(001) WMo2 surface (Fmmm, #69), 6.7 Å thick film | DFT (LDA) | surface energy per unit area 3.46 J/m^2
(11-20) Al2CS surface (R3m, #160), 6.9 Å thick film | PBE+D2 (remark: doubtful: it includes the strain energy of another functional's geometry) | surface energy per unit area 1.43 J/m^2
(111) wolfram surface, 3.6 Å thick film | PET-OMAD-S (machine-learned potential) | surface energy per unit area 3.70 J/m^2; vs observed: W (Im-3m): mean surface energy = 2.9 J/m² (crystal-vapor)
CuZnS2 (P3m1), (11-20) surface, 5.5 Å film | DFT-PBEsol | surface energy per unit area 0.60 J/m^2
(10-10) delta′-niobium mononitride surface (P63/mmc, #194), 10.3 Å thick film | DFT-PBE | surface energy per unit area 2.21 J/m^2
(11-20) SrGaAl surface (P-6m2, #187), 8.7 Å thick film | DFT (LDA) (remark: doubtful: it includes the strain energy of another functional's geometry) | surface energy per unit area 1.19 J/m^2
(110) ScInN2 surface (P4/mmm, #123), 6.9 Å thick film | PET-MAD-S 1.6 (machine-learned potential) | surface energy per unit area 1.13 J/m^2
Sc3Al2N5 (C2/m), (100) surface, 17.6 Å film | DFT-PBEsol | surface energy per unit area 3.10 J/m^2